[hybrid DFT (HSE06)] Sb-for-Ge substitution at the (Ge2O)≡Ge• dangling-bond site near HfO2 on Ge(001), 0.3 Å inside the Ge from interface 2, where its bottom (001) surface meets HfO2 (remark: one site in one model; this method missed its lab check): one third of the trace of the 121Sb hyperfine tensor A, atom with the most spin, charge state -1 = -231.6 MHz